crystal & space group & theory & net magnetic moment [μB per atom] \\
\hline
Eu1 Li1 Lu1 Se3 & C2/m & DFT-r2SCAN & 0.0 \\
Ga3 S1 Ti5 & P6$_3$/mcm & DFT-r2SCAN & 0.0 \\
Mg14CrZn & Amm2 & DFT-r2SCAN & 0.0 \\
Fr5Sb2Br12 & C2/m & r2SCAN+rVV10 & 0.1 \\
B4 Co4 Lu1 & P4$_2$/nmc & DFT-r2SCAN & 0.0 \\
Ge1 La3 Sn1 & Fmmm & DFT-r2SCAN & 0.0 \\
Fe1 Rh1 Sc4 & C2/c & DFT-r2SCAN & 0.0 \\
Ag1 Co1 I4 & I-4 & r2SCAN+U+rVV10 & 0.4 \\
Tl2UGeS4 & P2/m & r2SCAN+rVV10 & 0.0 \\
Fe12 Ga1 Si3 & R-3m & DFT-r2SCAN & 1.7 \\
AcPaMoO6 & Pc & DFT-r2SCAN & 0.2 \\
Au1 Ca3 Sr1 & Cm & DFT-r2SCAN & 0.0 \\
Ba6 In2 O1 & Fm-3m & DFT-r2SCAN & 0.1 \\
Li1 O7 P2 V1 & P2$_1$ & r2SCAN+U & 0.2 \\
NiPtTaO6 & P42nm & r2SCAN+U & 0.3 \\
Co4 Ge2 Hf1 & P4$_2$/mnm & DFT-r2SCAN & 0.9 \\
Co2 Rh1 Y5 & I4/mcm & DFT-r2SCAN & 0.0 \\
B12 Gd1 & Fm-3m & DFT-r2SCAN & 0.0 \\
As1 K1 O5 V1 & Pna2$_1$ & r2SCAN+U & 0.1 \\
BaZnGa & P-6m2 & DFT-r2SCAN & 0.1 \\
NaUCl5 & C2/c & r2SCAN+U & 0.0 \\
MnFeIr4Ga2 & P4/mmm & DFT-r2SCAN & 1.1 \\
Pt3 Rh1 & I4/mmm & DFT-r2SCAN & 0.5 \\
Br6 Co1 Tl4 & Cc & r2SCAN+U+rVV10 & 0.3 \\